First-principles data

gas-phase reaction AlH2(hfac) → AlH2 + hfac, hfac: hexafluoroacetylacetonate / RPBE//PBE0-D3(BJ) (remark: not checked against measurements) / reaction enthalpy at 298 K: 506.7 kJ/mol
interstitial H in amorphous InGaZnO4 of low density (5.24 g/cm³), 168-atom sample no. 7 / r²SCAN + transition-state theory (remark: a learned potential made the glass; the activation energy is too high, to judge by measurements) / activation energy of the defect's diffusivity (charge +1, 100 to 400 °C): 1.29 eV / log10 of the diffusivity's Arrhenius prefactor in cm²/s (charge +1, 100 to 400 °C): -1.4
dissociative electron capture by gaseous CHF$_{2}$Br to give CHFBr⁻ and atomic fluorine / PBE0-D3(BJ)//ωB97X-D3(BJ) (remark: not checked against measurements) / thermochemical threshold energy at 0 K: 3.73 eV
α-cristobalite SiO$_{2}$(101) slab with 4.9 single Si–OH groups per square nanometer of surface, reaction O-Zr(C5H5)(NMe2)2* + NH2 → O-Zr(C5H5)(NMe2)(NMeCH2)* + NH3 (hydrogen abstraction by a radical; following O-H* + ZrCp(NMe2)3 → O-Zr(C5H5)(NMe2)2* + HNMe2; the grafted Zr is bonded to one O of the surface), 1.63 nm² cell / r²SCAN+rVV10 / highest occupied level of the slab (before the step, relative to vacuum): -5.35 eV / lowest unoccupied level of the slab (before the step, relative to vacuum): -1.30 eV / change in the cell's outward dipole (at the transition state, from the surface before the step): -0.15 e Å / Hirshfeld charge of the reacting C atom (at the transition state): -0.07 e
Hg$_{3}$NbF$_{6}$ (space group P$\bar{3}$1m, #162), r2SCAN structure / HSE06 (remark: without dispersion, so weakly bound layers or chains may lie too far apart) / product ρλ of resistivity and mean free path (constant mean free path, along a): 16.4 ×10⁻¹⁶ Ω m² / product ρλ of resistivity and mean free path (constant mean free path, along c): 103000 ×10⁻¹⁶ Ω m² / product ρλ of resistivity and mean free path (constant mean free path, from the conductivity's mean over directions): 24.7 ×10⁻¹⁶ Ω m²
TiSi$_{2}$ (space group Fddd, #70), helium diffusing interstitially, at the highest saddle for diffusion in three dimensions, He next to 4 Si and 2 Ti, host Si displaced off the lattice sites / r2SCAN / vibrational energy ħω of He in the fixed host (lower of two modes across the path): 53 meV / vibrational energy ħω of He in the fixed host (higher of two modes across the path): 88 meV
AlN(0001), with NH2 on three in four of the top Al atoms and NH3 on the rest, Cl atom (bonded to Al; accepting an H bond from N) of intact adsorbed AlMe2Cl, coverage 1.00 per nm² / r²SCAN ΔSCF on r²SCAN+rVV10 geometries (remark: its lab check passed, but had no case like this; the slab has an unscreened polarization field; the slab's own field lowers the top's lines by roughly 0.55 eV against the substrate's) / core-level Cl 2p3/2 binding energy (from the vacuum level of the adsorbate-free surface, calibrated to one measured line): 202.45 eV
a-InGaZnO (In:Ga:Zn = 2:1:2) with one O atom replaced by Cl, at an O site originally bonded to Ga at 1.80 Å, Zn at 1.96 Å, In at 2.10 Å, Fermi level at the conduction band minimum, against ½Cl2 and ½O2 / DD-PBE0 (remark: a learned potential made the glass; not checked against measurements; one site in one model) / formation energy (charge +1): 2.37 eV / formation energy (charge -1): 5.56 eV
HfCl$_{4}$ on F-passivated α-Al$_{2}$O$_{3}$(1$\bar{1}$02) with 8.2 terminal and 8.2 bridging F per nm², coverage 0.82 per nm², reacted: split into HfCl3 (on F) and Cl (on Al), 1 Hf-Cl bond opened / r²SCAN+rVV10 (remark: not checked against measurements; the surface is metastable, as it has a lower form; other products may be lower) / reactive adsorption energy from the gas (negative if exothermic): -2.08 eV
gas-phase reaction Ga(OtBu)3 + H2O → Ga(OH)(OtBu)2 + tBuOH / r²SCAN-D4//PBE0-D3(BJ) (remark: not checked against measurements) / reaction enthalpy at 298 K: 4.7 kJ/mol
gas-phase dissociative electron attachment e⁻ + Hf(MeCp)Me(OMe) → HfMe(OMe) + MeCp⁻ / r²SCAN-D4//ωB97X-D3(BJ) (remark: not checked against measurements) / thermochemical threshold energy at 0 K: 3.14 eV
zinc-blende GeSi, $\mathrm{Y_{Si}}$, ordered model, charge +1, Y relaxed off the site, no free-carrier scattering, 1e20 defects/cm³ / r²SCAN + T-matrix and Boltzmann transport (remark: this method missed its lab check on dopants that give free carriers; rough, as its electronic state depends on the k-points; the real, disordered material conducts heat much less well; sensitive to a small gap between the defect's levels) / lattice thermal conductivity at 300 K (with only the defect's mass change): 74.9 W/(m K) / lattice thermal conductivity at 300 K (with only the defect's force-constant change): 33.4 W/(m K)
second transition state (TS2) on the pathway in which H$_{2}$PO$_{4}$⁻ attacks Si(OSiH$_{3}$)F$_{2}$-OSiH$_{3}$ (a cluster representing SiO$_{2}$) in water and breaks its Si–O bond, 3 further explicit waters, etchant at 1 mol/L, associative path; at this point: Si-O forms / ωB97M-V/SMD//B3LYP-D4 / Si-O Wiberg bond order (bond to the leaving group): 0.62 / intrinsic atomic orbital charge on the central Si: 1.93 e / intrinsic atomic orbital charge on the leaving O: -1.01 e / Si-O Wiberg bond order (forming bond): 0.08
perovskite CaGeO3, stress-free, space group Pnma, pseudocubic axes a ≤ b ≤ c / PBEsol on r²SCAN+rVV10 geometries (remark: not checked against measurements) / mean Born effective charge of Ca along a: 2.47 e / mean Born effective charge of Ca along b: 2.51 e / mean Born effective charge of Ca along c: 2.51 e / mean Born effective charge of Ge along a: 4.35 e / mean Born effective charge of Ge along b: 4.34 e / mean Born effective charge of Ge along c: 4.34 e
Si(100)-(2×1):H with H–Si–Si–H dimers, Xe atom (no bond to the surface) of reacted XeF2 (split into Xe (with no bond to the surface) and 2 × F (on Si)), coverage 0.85 per nm² / PBEsol ΔSCF on r²SCAN+rVV10 geometries (remark: not checked against measurements; other products may be lower) / core-level Xe 3d5/2 binding-energy shift (relative to Xe bonded to 2 F in gaseous XeF2): -4.37 eV
bare Ru(0001) slab, bis(cyclopentadienyl)ruthenium adsorbed on a full inhibitor layer of bis(dimethylamino)dimethylsilane (bound by SiMe2(NMe2)2 → SiC6H17N2* + ½ H2; 1.9 per nm²), 1.57 nm² cell / r²SCAN+rVV10 (remark: not checked against measurements) / molecular adsorption energy (negative if bound): -0.78 eV
bcc Mo(110) / 14.2 O atoms per nm² / bcc W(110) junction, listed from the bottom up, strained by up to 0.3%, close-packed rows parallel / RPBE (remark: the same calculation in r2SCAN missed its lab check; an idealized interface) / work of separation (at the weakest cut): 0.90 J/m²
O vacancy near the interfaces of HfO$_{2}$ over SiO$_{2}$ on Si(001), 1.1 Å into the amorphous SiO2 from interface 1, the upper (001) face of Si against SiO2, total charge 0, reaction: Si-Si + HF → Si-F + H-Si / HSE06 (remark: one path at one site in one model; may include a change elsewhere in the stack; not checked against measurements) / forward barrier: 0.92 eV / reverse barrier: 3.53 eV / reaction energy (final less initial state): -2.61 eV
amorphous Ga-Zn-O with Ga:Zn = 5:1, Ga atom (neighbours O at 1.81, 1.82, 1.82 and 1.93 Å; nearest metal Ga at 2.87 Å; 3.09 Å from the defect) at an O vacancy holding one H (charge 0; as H on metal; the missing O was bonded to 2 Ga and 1 Zn; nearest metals Ga at 1.8 Å, Ga at 2.0 Å, Zn at 2.4 Å, Ga at 3.1 Å and Ga at 3.1 Å) / r2SCAN (remark: a learned potential made the glass; this form is never the stable one in HSE06) / net s spin on the atom (in its PAW sphere): -0.002 electrons / net p spin on the atom (in its PAW sphere): -0.003 electrons / net d spin on the atom (in its PAW sphere): 0.000 electrons
otherwise H-covered 4H-SiC(0001) with bilayer steps, reaction SiH2Cl2(g) → SiHCl2* + H* (dissociative adsorption) at two neighbouring atoms of a step's edge (bare C and bare C), 2.62 nm² cell / transition-state theory on HSE06-D3(BJ)//r²SCAN+rVV10 (remark: r2SCAN+rVV10 missed its lab check on barriers; a spin crossing wasn't calculated) / log10 of the rate of crossing the barrier in s⁻¹ (from the gas at 1 Torr, per free site, 1100 °C): 3.5 / log10 of the rate of crossing the barrier in s⁻¹ (from the gas at 1 Torr, per free site, 1350 °C): 3.5 / log10 of the rate of crossing the barrier in s⁻¹ (from the gas at 1 Torr, per free site, 1600 °C): 3.5 / log10 of the rate constant of crossing the barrier in s⁻¹ (from the adsorbed state, 1100 °C): 12.0 / log10 of the rate constant of crossing the barrier in s⁻¹ (from the adsorbed state, 1350 °C): 12.1
amorphous In-Zn-O with In:Zn = 1:1, O atom (bonded to 4 In at 2.16 to 2.35 Å), defect-free, quenched sample 4 / LAK on r²SCAN geometries (remark: such values missed their lab check; a learned potential made the glass) / quadrupole coupling C_Q of ¹⁷O: 1.74 MHz
O in place of one Ti atom 4.2 Å below the TiN(100) surface, O relaxes off the site / BEEF-vdW on rescaled rev-vdW-DF2 geometries (remark: the same calculation in rev-vdW-DF2 missed its lab check on pure metals; run without spin, though it may be magnetic) / substitution energy (O taken from gaseous H2O minus H2, Ti returned to solid Ti): 6.37 eV
the gas-phase dissociation Mo(OH)2⁻ → Mo(OH) + OH⁻ / ωB97M-V//ωB97X-D3(BJ) (remark: not checked against measurements) / dissociation energy at 0 K: 3.40 eV
the reaction (Cp)* → cyclo[CCHCHCHCH]* + H* on Mo(111) / rev-vdW-DF2 / C-H distance in the transition state (breaking bond): 1.58 Å / magnitude of the transition state's imaginary frequency (rigid slab): 1050 cm-1 / net Bader charge on the adsorbate in the transition state: -0.88 e / zero-point correction to the forward barrier: -0.17 eV
bare W(110), surface W atom (bonded to 10 W, and to O of the adsorbate; 0.3 Å above the adsorbate-free surface's top heavy atom) beside the adsorbed product of the step MoOCl4 → MoOCl3* + Cl*, coverage 0.88 per nm² / r²SCAN+rVV10 (remark: not fully relaxed in its magnetic state; the product may have lower forms) / shortest bond length W-W: 2.72 Å / longest bond length W-W: 3.34 Å / bond length W-O (to the adsorbate): 1.86 Å
SiCl$_{3}$I_ads → SiCl$_{3}$_ads + I_ads on silicon-terminated NiSi$_{2}$(111) / RPBE//rev-vdW-DF2 (remark: not checked against measurements) / reaction energy (each species adsorbed separately): -1.00 eV
vitreous TiO$_{2}$, reaction Ti-O + NH3 → Ti-NH2 + H-O of one molecule with one Ti-O bond, at one 1.78 Å bond picked for a low transition state, with the attacked Ti bonded to 5 O, and the leaving O to 2 Ti at an angle of 131° to the bond / r²SCAN on r²SCAN+rVV10 geometries (remark: the same calculation in r2SCAN+rVV10 missed its lab check on reaction energies; a learned potential made the glass; other bonds change too; the search is unsure in glasses with a metal; the attacked bond doesn't fully break) / reaction energy (from the free gas and the empty glass, negative if favourable): 0.18 eV
solid As4O6 (SMILES O1[As]2O[As]3O[As]1O[As](O2)O3), molecular crystal, space group Fd-3m, 2 formula units per primitive cell / r²SCAN+rVV10//rev-vdW-DF2 (remark: the same calculation in rev-vdW-DF2 missed its lab check on differences between like compounds) / static sublimation energy (no vibrations): 133.5 kJ/mol / sublimation enthalpy at 298 K: 129.0 kJ/mol
gas-phase dissociative electron attachment e⁻ + InH(NMe2) → In(NMe2)⁻ + H / PBE0-D3(BJ)//ωB97X-D3(BJ) (remark: not checked against measurements) / thermochemical threshold energy at 0 K: 0.82 eV
beta-LiAl (space group Fd-3m) / LAK (remark: not checked against measurements) / ballistic conductance per area (across the (001) plane): 0.139 ×10¹⁵ S/m² / ballistic conductance per area (across the (110) plane): 0.140 ×10¹⁵ S/m² / ballistic conductance per area (across the (111) plane): 0.138 ×10¹⁵ S/m² / ballistic conductance per area (mean over all planes): 0.140 ×10¹⁵ S/m²
CH$_{3}$Cl/δ-Ni$_{2}$Si(100) (Ni-terminated, axes b < a < c) / rev-vdW-DF2 (remark: this method missed its lab check on binding energies) / harmonic free energy of adsorption at 10 Pa (200 °C): 0.32 eV / harmonic free energy of adsorption at 10 Pa (300 °C): 0.54 eV / harmonic free energy of adsorption at 10 Pa (400 °C): 0.75 eV
monoclinic HfO2 (space group P21/c), Si on Hf's site next to a vacancy of O, charge -1, spin 1/2, on the O site with 3 Hf at a mean 2.08 Å, about C1 symmetry, nucleus: O with 3 Hf at 2.06 to 2.11 Å, 2.83 Å from the atom with the most spin / r²SCAN on HSE06 geometries (remark: in a test radical the isotropic part was over 25% off the all-electron value) / isotropic ¹⁷O hyperfine coupling a: -39.7 MHz / axial ¹⁷O hyperfine coupling b (A∥ = a + 2b): -4.16 MHz